Computed values

single-silanol-terminated (101) surface of α-cristobalite SiO2 with a hydroxyl density of 4.9 nm⁻², etch step (*CH2)SiF(CH3)2 + HF(g) + H2O(g) → *CH3 + H2O(g) + SiF2(CH3)2(g) (HF breaking the last Si-C back bond, with H2O as the proton's relay), simulation cell of 1.63 nm² / r2SCAN+rVV10 / Si-F distance at the transition state (a bond that the reaction forms) 1.73 Å / O-H distance at the transition state (a bond that the reaction forms) 0.98 Å / C-H distance at the transition state (a bond that the reaction forms) 1.31 Å / scissile F–H bond length in the transition structure 1.84 Å / scissile O–H bond length in the transition structure 1.37 Å / scissile Si–C bond length in the transition structure 2.02 Å